tetragonal Mg4Pt5Al [P4/mmm, tetragonal] by PET-OMAD-S (machine-learned potential) -> bulk modulus B 136 GPa
trigonal Pd6Sn2P [P31m, trigonal], neutral Pd vacancy defect (10-fold site), 27 atoms per supercell, pure elements as reference by r²SCAN -> formation energy E_f 1.2 eV
orthorhombic Cu2NiO3 [Pmmn, orthorhombic], (0 1 0) surface, film 4.7 angstroms in thickness by GGA-PBEsol (remark: not the ground state; doubtful) -> magnetization M 0.0 μB/atom
Ir2PtNiAl4 [P4mm], Ru substituting for Ir (8-fold site), 1 in 8 by LDA (remark: doubtful: it includes the strain energy of another functional's geometry) -> substitution energy 0.2 eV
monoclinic CoPd2 [C2/m, monoclinic], (0 0 1) surface, film 17.8 angstroms in thickness by HSE03 (remark: doubtful: the cells may be in different spin or electronic states, so their differences needn't come from the stated change) -> magnetization M 0.9 μB/atom
AuSn2Bi [R3m] by MACE-MPA-0 (machine-learned potential) -> bulk modulus B 50 GPa
orthorhombic Ca2PtO4 [Cmmm, orthorhombic], S dopant on an O site (4-fold site), sublattice concentration 1/16 by HSE -> computed max. energy gap near EF 2.799 eV, computed HOMO-LUMO gap 2.799 eV
tetragonal SrLa4 [I4/mmm, tetragonal], Eu dopant on a Sr site, sublattice concentration 1/5 by r²SCAN (remark: doubtful: the cells may be in different spin or electronic states, so their differences needn't come from the stated change) -> substitution energy -0.9 eV
Pb3CdSeTe3 [Amm2] by PET-OMat-S (machine-learned potential) -> mean atomic volume 33 Å^3/atom
hexagonal Gd2O3 [P-3m1], Na substituting for Gd, 8.33% Na by HSE -> computed max. energy gap near EF 4.962 eV, computed HOMO-LUMO gap 0.000 eV, total magnetization of the cell 75 μ_B, largest atomic spin magnetic moment 6.847 μ_B [measured: undoped Gd2O3 (bixbyite, Ia-3): band gap 5.3 eV]
Ti3MoCo2Si3 [Amm2], (010) surface, 5.4 Å film by r²SCAN+rVV10 -> surface formation energy 2.8 J m⁻²
monoclinic MgCd4Se5 [Cm, monoclinic], (0 1 0) surface, film 4.3 angstroms in thickness by vdW-DF-cx -> computed minimum vertical band gap 2.368 eV
orthorhombic NbFeP [Pnma, orthorhombic], (0 1 0) surface, film 7.1 angstroms in thickness by r²SCAN (remark: doubtful: it includes the strain energy of another functional's geometry) -> surface formation energy 2.7 J m⁻²
trigonal Hf3TiBi2P2 [P3m1, trigonal], (11-20) surface, film 7.5 angstroms in thickness by GGA-PBEsol -> surface formation energy 1.6 J m⁻²
orthorhombic CsFe2SbP [Cmcm, orthorhombic] by AM05 -> magnetization M 0.2 μB/atom
orthorhombic Sc2Se2Te [Immm, orthorhombic], (1 0 0) surface, film 7.8 angstroms in thickness by HSEsol (remark: doubtful: it includes the strain energy of another functional's geometry) -> surface formation energy 0.9 J m⁻²
tetragonal YbHBr [P4/nmm, tetragonal] by HSE (remark: doubtful: two programs disagree under PBEsol) -> computed band gap 2.9 eV
ZnVO3 [Cmcm], (010) surface, 20.3 Å film by PBEsol+DMFT -> long-time d-shell moment in the paramagnet (maximum over sites) 1.035 μ_B, maximum equal-time d-shell moment 1.639 μ_B
Mn4Co6SiGe [Amm2] by vdW-DF2 -> magnetization M 1.5 μB/atom
rhombohedral Nb6Zn7 [R-3m, rhombohedral], Ga dopant on a Zn site (6-fold site), sublattice concentration 1/28 by HSE -> substitution energy -0.7 eV
rhombohedral yttrium scandate [R3, rhombohedral], neutral O vacancy defect (site 1 of 2), 30 atoms per supercell by HSE -> computed max. energy gap near EF 3.531 eV, computed HOMO-LUMO gap 1.647 eV [measured: YScO3 (amorphous): band gap 6.0 eV (film)]
InAl2NAs2 [Cm], S substituting for N, 1 in 6 by r²SCAN -> substitution energy -0.6 eV
Sc3IrRhCu [C2/m] by GGA-PBEsol -> mean atomic volume 16 Å^3/atom
Ti6CoS2 [P31m] by r²SCAN+rVV10 -> electronic DOS in a window of about ±0.4 eV centered on the Fermi energy 0.671 states/eV per atom
MgSc4PtCu2 [R-3m], neutral Cu vacancy, 32-atom cell by r²SCAN -> avg. 1NN radial relaxation around the defect (+ outward, − inward) 0.012 Å, largest atomic shift in the host crystal 0.101 Å
TaV4Mo5 [P4/mmm], (101) surface, 9.0 Å film by GGA-PBEsol -> electronic DOS in a window of about ±0.2 eV centered on the Fermi energy 0.927 states/eV per atom
orthorhombic SrCuO2, Sc dopant on a Sr site, sublattice concentration 1/8 by r²SCAN+SOC (remark: doubtful: it includes the strain energy of another functional's geometry) -> substitution energy -0.8 eV
tetragonal TiVN2 [P4/mmm, tetragonal] by GFN1-xTB (tight binding) -> elastic-constant Debye temperature TD 573.6 K
hexagonal MnSn [P6/mmm, hexagonal], (10-11) surface, film 4.2 angstroms in thickness by HSE -> vacuum work function 4.1 eV
monoclinic Ga6NP3As2 [Pm, monoclinic], neutral Ga on the As site (site 1 of 2), 24 atoms per supercell, pure elements as reference by MS1 (remark: doubtful: it includes the strain energy of another functional's geometry) -> formation energy E_f 1.8 eV
Sr5Ga9 [C2/m], neutral Ga vacancy (3-fold site), 42-atom cell by r²SCAN+rVV10 -> electronic DOS in a window of about ±0.4 eV centered on the Fermi energy 0.392 states/eV per atom
hexagonal dinickel silicide [P-62m, hexagonal], (10-10) surface, film 5.5 angstroms in thickness by r²SCAN -> surface formation energy 2.3 J m⁻²